According to Boltzmann equation in r2SCAN+rVV10, VS3 (P21/m) has an off-diagonal fraction κOD/κL at 300 K (BTE, r2SCAN) of 1.80 % and a r2SCAN+vdW average phonon linewidth-to-frequency ratio at 300 K of 2.0 %.
According to r2SCAN+rVV10, pyrochlore scandium digermanate has an atomic volume of 10.0 Å^3/atom.
At the r2SCAN, at 300 K with vibrations level, tetragonal N3 Sc2 Ti1 (I4/mmm) shows a r2SCAN volume at 300 K including vibrational effects of 10.78 Å^3/atom.
According to HSE06 hybrid DFT, Zr2TlN (P63/mmc) has an atomic volume of 17.5 Å^3/atom.
At the r2SCAN+rVV10 level, rhombohedral In3 Li1 Sr4(01-18) (R-3m) shows an E_surf of 0.67 J/m2.
According to Boltzmann equation in r2SCAN, tetragonal Ag1 As2 In3 Se2 (P-4m2) has a relative coherence contribution to the lattice thermal conductivity at 300 K (r2SCAN) of 3.95 % and a mean relative phonon linewidth at 300 K (r2SCAN) of 3.2 %.
According to r2SCAN meta-GGA, orthorhombic Pd1 Y3 (Pnma) has a net magnetic moment μ of 0.17 μB/atom.
According to r2SCAN+U, triclinic As1 Ni1 O3(-121) (P1) has an E_surf of 0.85 J/m2.